NaGeN [P63mc, no. 186]
functional: r²SCAN+rVV10
exfoliation energy per unit area: 168.8 meV/Å^2

Fe9Si12B3O40NH8 [P1, no. 1]
functional: r²SCAN+U+rVV10
exfoliation energy per unit area: 5.6 meV/Å^2

Pb8La4V5S22 [P-1]
functional: r²SCAN+rVV10
exfoliation energy per unit area: 32.3 meV/Å^2
exfoliation energy per unit area without the van der Waals term: 14.2 meV/Å^2

Mg2In2Se5 [R3m, no. 160]
functional: r²SCAN+rVV10
exfoliation energy per unit area: 36.5 meV/Å^2
exfoliation energy per unit area without the van der Waals term: 22.4 meV/Å^2

HfZr2S6 [P-31m, no. 162]
functional: r²SCAN+rVV10
exfoliation energy per unit area: 18.2 meV/Å^2

germanium(II) selenide [Pca21, no. 29]
functional: r²SCAN+D4
exfoliation energy per unit area: 22.9 meV/Å^2

TaNi2Te3 [P21/m, no. 11]
functional: r²SCAN+rVV10
exfoliation energy per unit area: 22.8 meV/Å^2
exfoliation energy per unit area without the van der Waals term: 5.2 meV/Å^2

Ba3SbTe [P3m1, no. 156]
functional: r²SCAN+rVV10
exfoliation energy per unit area: 30.8 meV/Å^2
exfoliation energy per unit area without the van der Waals term: 26.0 meV/Å^2

GaTeI [P21/c, no. 14]
functional: r²SCAN+D4
exfoliation energy per unit area: 11.9 meV/Å^2

V14SiCH3Se28 [P3, no. 143]
functional: r²SCAN+rVV10
exfoliation energy per unit area: 10.4 meV/Å^2

GaAlSe3 [P31c, no. 159]
functional: r²SCAN+rVV10
exfoliation energy per unit area: 18.3 meV/Å^2

Cr3H3SiCO6 [P-3, no. 147]
functional: r²SCAN+U+rVV10
exfoliation energy per unit area: 7.7 meV/Å^2

GaNb4Se9 [P3m1]
functional: r²SCAN+rVV10
exfoliation energy per unit area: 12.1 meV/Å^2

Ti2Nb4N3Cl5F [Pc]
functional: r²SCAN+D4
exfoliation energy per unit area: 11.5 meV/Å^2

Ta3S2 [I4/mmm, no. 139]
functional: r²SCAN+D4
exfoliation energy per unit area: 26.3 meV/Å^2
exfoliation energy per unit area without the van der Waals term: 9.6 meV/Å^2

CoHPO3·H2O [Pc, no. 7]
functional: r²SCAN+U+rVV10
exfoliation energy per unit area: 14.0 meV/Å^2

Cr18Si5O33(CH3)5(BO3) [R3, no. 146]
functional: r²SCAN+U+rVV10
exfoliation energy per unit area: 6.2 meV/Å^2

Cr9Si2O15(CH3)2(BO3) [P3, no. 143]
functional: r²SCAN+U+rVV10
exfoliation energy per unit area: 5.0 meV/Å^2

TiNbTe4 [C2/m]
functional: r²SCAN+D4
exfoliation energy per unit area: 18.0 meV/Å^2
exfoliation energy per unit area without the van der Waals term: 5.9 meV/Å^2

Mn13V2O30 [R-3, no. 148]
functional: r²SCAN+U+rVV10
exfoliation energy per unit area: 10.8 meV/Å^2

Ni12GaTe20Cl3 [C2/m, no. 12]
functional: r²SCAN+rVV10
exfoliation energy per unit area: 9.2 meV/Å^2

KSr2Cr4P4 [P4/nmm, no. 129]
functional: r²SCAN+rVV10
exfoliation energy per unit area: 30.9 meV/Å^2
exfoliation energy per unit area without the van der Waals term: 22.9 meV/Å^2

NiGa2Se4 [P-3m1]
functional: r²SCAN+rVV10
exfoliation energy per unit area: 16.4 meV/Å^2

AsSe2 [P21/c]
functional: r²SCAN+rVV10
exfoliation energy per unit area: 21.8 meV/Å^2

InTe2 [P-3m1, no. 164]
functional: r²SCAN+rVV10
exfoliation energy per unit area: 30.0 meV/Å^2
exfoliation energy per unit area without the van der Waals term: 16.4 meV/Å^2

PbSnSeS [Cm]
functional: vdW-DF3-opt2
exfoliation energy per unit area: 30.6 meV/Å^2

ScSbO3 [R-3]
functional: r²SCAN+rVV10
exfoliation energy per unit area: 14.3 meV/Å^2

In4PbBi2Te [P4mm, no. 99]
functional: r²SCAN+rVV10
exfoliation energy per unit area: 34.4 meV/Å^2
exfoliation energy per unit area without the van der Waals term: 18.6 meV/Å^2

copper disulphide [P-421m, no. 113]
functional: r²SCAN+rVV10
exfoliation energy per unit area: 25.2 meV/Å^2
exfoliation energy per unit area without the van der Waals term: 8.4 meV/Å^2

cobalt sesquioxide [C2/c, no. 15]
functional: r²SCAN+U+rVV10
exfoliation energy per unit area: 21.2 meV/Å^2

ordered W0.5Mo0.5Te2 [Pmmn, no. 59]
functional: r²SCAN+rVV10
exfoliation energy per unit area: 23.3 meV/Å^2
depth of the highest occupied state below the vacuum level in an isolated layer: 4.98 eV
isolated-layer net areal moment density m/A: 0 μB per nm²
calculated difference between the minimum direct gap and the fundamental band gap of the freestanding monolayer: 0.00 eV
calculated E_g(monolayer) − E_g(bulk): 0.23 eV

InO(NO3) [Pcca, no. 54]
functional: rev-vdW-DF2
exfoliation energy per unit area: 11.0 meV/Å^2